DFT results

W3MoS4Te4 in Cm, sheet, 2 layers
functional: HSE
ionization potential: 5.34 eV